Calculated properties

Calculations on GaAgMg2Te3Se in Cm (50% unlike-species pairs, Cm ordering) with GGA-PBEsol yield a formation energy per atom of -0.56 eV atom⁻¹.
With BLYP, we obtain for ZnSnF6 in R-3 a theoretical bandgap energy of 3.43 eV.